At the r2SCAN level, NbRu2In (space group Fm-3m) shows a ρ of 10.68 g cm⁻³, an average nearest-neighbor distance ⟨d_NN⟩ of 2.745 Å, a unit-cell edge length a of 6.340 Å and a ⟨d⟩ from the Nb site to its 8 NNs of 2.745 Å.

At the r2SCAN level, AlP (space group P42/mnm) (+1.5% biaxial strain in the (100) plane) shows a low-frequency dielectric constant of 9. Experiment gives unstrained AlP (zincblende, F-43m) a static permittivity of 9.8 (298 K).

At the r2SCAN level, MgBa3O (space group Pm-3m) (+1% isotropic strain within the (001) plane) shows a min. optical phonon freq. at Γ (imag. as negative) of 28.83 1/cm.

According to PBEsol, Mg3Cd2ZnSe6 (space group P3m1) has a Debye temperature from elastic constants of 213.7 K.

At the HSE06 level, Ag2La2O5 (space group C2/m) (-1.5% isotropic strain within the (100) plane) (remark: doubtful) shows a total energy per atom referenced to zero strain of 4.694 meV/atom.

At the r2SCAN level, TaTlK2Se4 (space group I-42m) shows a theoretical band-gap energy of 2.4 eV.

According to PBEsol, AlAg3La2 (space group Cm) has a mean density of states in a window of roughly ±0.2 eV centred on E_F of 0.753 states/eV per atom, a G_H of 19.82 GPa, a Young's modulus (Voigt–Reuss–Hill average) of 54.24 GPa, a free-carrier plasma energy averaged over all directions of 2.809 eV, a direction-averaged resistivity scaling figure of merit (ρ_0λ) of 22.07 10⁻¹⁶ Ω m² and a ν (Hill average) of 0.368.

According to HSE06, V2MgTe4 (space group C2/m) has a largest local magnetic moment (spin contribution) of 2.252 μB.